Relaxed structures from a DFT study of these cases:
- aminated monoclinic HfO2(001), with 3.8 bridging NH2 and 3.8 bridging OH per nm², after replacing 0.9 NH2 per nm² by Br
- aminated monoclinic HfO2(001), with 3.8 bridging NH2 and 3.8 bridging OH per nm², after replacing 1.9 NH2 per nm² by Br
- aminated monoclinic HfO2(001), with 3.8 bridging NH2 and 3.8 bridging OH per nm², after replacing 2.8 NH2 per nm² by Br
- aminated monoclinic HfO2(001), with 3.8 bridging NH2 and 3.8 bridging OH per nm², after replacing 3.8 NH2 per nm² by Br

They can include metastable forms and reference structures, such as a clean host or a free molecule. Learned potentials proposed many of the starting structures, and made any amorphous part.

The surface at one coverage (Br3H18Hf32N5O64), relaxed in r2SCAN+rVV10 with the first 40 atoms held:
122
Lattice="10.179 0 0 0 10.3684 0 0 0 32" pbc="T T F"
H 9.373 1.047 2
H 4.284 1.05 2.001
H 4.287 6.232 2
H 9.374 6.232 2.001
H 3.098 2.048 2.49
H 8.188 2.046 2.488
H 3.101 7.231 2.486
H 8.187 7.23 2.488
N 3.767 1.36 2.815
N 8.857 1.359 2.814
N 3.769 6.543 2.813
N 8.856 6.543 2.814
O 4.429 3.962 3.258
O 9.518 3.962 3.258
O 4.428 9.146 3.258
O 9.518 9.146 3.258
H 0.518 0.019 3.366
H 5.608 0.019 3.366
H 0.519 5.203 3.366
H 5.607 5.203 3.37
O 1.145 0.739 3.639
O 6.234 0.739 3.64
O 1.146 5.925 3.638
O 6.234 5.923 3.642
Hf 2.993 4.974 4.156
Hf 8.082 4.974 4.157
Hf 2.992 10.159 4.157
Hf 8.082 10.158 4.157
Hf 5.071 2.413 4.383
Hf 10.161 2.412 4.382
Hf 5.071 7.597 4.383
Hf 10.16 7.596 4.383
O 1.775 3.385 4.637
O 6.864 3.384 4.637
O 1.775 8.568 4.637
O 6.864 8.569 4.637
O 3.574 1.24 5.471
O 8.664 1.239 5.471
O 3.574 6.424 5.47
O 8.663 6.423 5.471
O 4.04 3.89 5.765
O 9.13 3.89 5.767
O 4.035 9.083 5.789
O 9.131 9.08 5.779
O 0.784 1.69 6.321
O 5.862 1.702 6.338
O 0.784 6.88 6.315
O 5.87 6.888 6.326
Hf 2.468 2.772 6.656
Hf 7.555 2.774 6.652
Hf 2.453 7.969 6.655
Hf 7.549 7.969 6.657
Hf 4.704 0.225 7.121
Hf 9.798 0.224 7.112
Hf 4.713 5.399 7.092
Hf 9.797 5.405 7.095
O 1.334 4.309 7.341
O 6.43 4.317 7.338
O 6.432 9.517 7.34
O 1.333 9.498 7.366
O 3.122 6.516 8.047
O 3.139 1.339 8.07
O 8.227 1.335 8.056
O 8.214 6.521 8.055
O 3.635 3.842 8.314
O 8.715 3.849 8.317
O 3.596 9.019 8.379
O 8.706 9.023 8.352
O 0.387 0.903 8.983
O 5.45 0.859 9.022
O 5.407 6.018 8.988
O 0.347 6.059 8.964
Hf 2.079 4.967 9.257
Hf 7.159 4.952 9.271
Hf 2.07 10.143 9.294
Hf 7.148 10.111 9.281
Hf 4.331 2.436 9.716
Hf 9.364 2.41 9.689
Hf 4.202 7.502 9.71
Hf 9.328 7.527 9.713
O 5.937 8.578 9.875
O 6.063 3.438 9.98
O 0.922 3.47 9.972
O 0.841 8.673 9.975
O 7.867 1.226 10.608
O 7.706 6.442 10.621
O 2.589 6.457 10.618
O 2.819 1.234 10.66
O 3.284 3.942 10.915
O 8.419 3.924 10.962
O 8.251 9.08 10.989
O 3.177 9.111 11.081
O 10.178 1.73 11.623
O 4.929 6.79 11.645
O 10.054 6.803 11.625
O 5.07 1.825 11.708
Hf 1.735 2.671 11.73
Hf 6.557 7.977 11.816
Hf 6.894 2.652 11.885
Hf 1.435 8.086 11.94
Hf 4.062 0.162 12.326
Hf 8.965 0.204 12.3
Hf 3.435 5.596 12.409
Hf 8.604 5.593 12.411
O 5.827 9.672 12.453
O 0.485 9.587 12.72
O 1.655 4.396 12.796
O 6.803 4.482 12.806
O 2.697 1.611 13.21
O 7.856 1.603 13.192
O 2.424 6.985 13.23
O 7.627 7.066 13.204
H 1.118 4.609 13.591
H 6.256 4.676 13.594
H 2.655 1.606 14.172
H 8.318 8.543 14.267
N 8.365 9.565 14.294
Br 4.363 4.575 14.625
H 7.46 9.915 14.595
Br 9.507 4.769 14.708
Br 3.71 9.621 14.72
H 9.049 9.828 14.998

The surface at one coverage (Br4H16Hf32N4O64), relaxed in r2SCAN+rVV10 with the first 40 atoms held:
120
Lattice="10.179 0 0 0 10.3684 0 0 0 32" pbc="T T F"
H 9.373 1.047 2
H 4.284 1.05 2.001
H 4.287 6.232 2
H 9.374 6.232 2.001
H 3.098 2.048 2.49
H 8.188 2.046 2.488
H 3.101 7.231 2.486
H 8.187 7.23 2.488
N 3.767 1.36 2.815
N 8.857 1.359 2.814
N 3.769 6.543 2.813
N 8.856 6.543 2.814
O 4.429 3.962 3.258
O 9.518 3.962 3.258
O 4.428 9.146 3.258
O 9.518 9.146 3.258
H 0.518 0.019 3.366
H 5.608 0.019 3.366
H 0.519 5.203 3.366
H 5.607 5.203 3.37
O 1.145 0.739 3.639
O 6.234 0.739 3.64
O 1.146 5.925 3.638
O 6.234 5.923 3.642
Hf 2.993 4.974 4.156
Hf 8.082 4.974 4.157
Hf 2.992 10.159 4.157
Hf 8.082 10.158 4.157
Hf 5.071 2.413 4.383
Hf 10.161 2.412 4.382
Hf 5.071 7.597 4.383
Hf 10.16 7.596 4.383
O 1.775 3.385 4.637
O 6.864 3.384 4.637
O 1.775 8.568 4.637
O 6.864 8.569 4.637
O 3.574 1.24 5.471
O 8.664 1.239 5.471
O 3.574 6.424 5.47
O 8.663 6.423 5.471
O 4.043 3.894 5.77
O 9.133 3.893 5.77
O 4.042 9.078 5.771
O 9.132 9.077 5.771
O 0.77 1.719 6.343
O 5.859 1.72 6.343
O 0.769 6.904 6.342
O 5.858 6.906 6.343
Hf 2.461 2.788 6.656
Hf 7.55 2.789 6.655
Hf 2.461 7.971 6.655
Hf 7.551 7.97 6.657
Hf 4.712 0.213 7.098
Hf 9.802 0.213 7.097
Hf 4.714 5.397 7.097
Hf 9.802 5.397 7.098
O 1.366 4.358 7.312
O 6.457 4.36 7.311
O 1.363 9.537 7.316
O 6.454 9.537 7.316
O 3.135 1.343 8.056
O 8.225 1.342 8.055
O 3.135 6.526 8.055
O 8.225 6.527 8.058
O 3.632 3.85 8.337
O 8.721 3.85 8.336
O 3.63 9.033 8.339
O 8.722 9.033 8.342
O 0.335 0.817 9.005
O 5.424 0.816 9.004
O 0.335 6.003 9.008
O 5.425 6.004 9.009
Hf 2.082 4.975 9.274
Hf 7.171 4.974 9.276
Hf 2.077 10.151 9.276
Hf 7.169 10.153 9.274
Hf 4.268 2.362 9.682
Hf 9.356 2.363 9.68
Hf 4.265 7.547 9.685
Hf 9.36 7.547 9.692
O 0.976 3.368 9.861
O 6.071 3.361 9.854
O 0.98 8.547 9.875
O 6.06 8.557 9.878
O 2.756 1.217 10.647
O 7.846 1.219 10.643
O 2.76 6.406 10.643
O 7.848 6.406 10.649
O 3.256 3.911 10.981
O 8.35 3.913 10.978
O 3.255 9.096 10.982
O 8.337 9.097 10.986
O 5.043 1.755 11.6
O 10.125 1.758 11.604
O 5.03 6.948 11.619
O 10.132 6.944 11.617
Hf 1.585 2.856 11.822
Hf 6.686 2.85 11.819
Hf 1.601 8.042 11.848
Hf 6.673 8.048 11.841
Hf 3.967 0.185 12.261
Hf 9.065 0.18 12.264
Hf 3.988 5.356 12.263
Hf 9.067 5.366 12.267
O 0.657 4.445 12.419
O 5.766 4.455 12.389
O 0.652 9.643 12.396
O 5.732 9.637 12.436
O 2.67 1.688 13.157
O 7.731 1.651 13.156
O 2.591 6.753 13.152
O 7.721 6.826 13.156
H 7.78 1.798 14.108
H 2.743 1.874 14.101
H 2.599 6.827 14.113
H 7.76 6.953 14.111
Br 3.33 9.443 14.526
Br 3.574 4.337 14.634
Br 8.561 4.328 14.605
Br 8.561 9.498 14.593
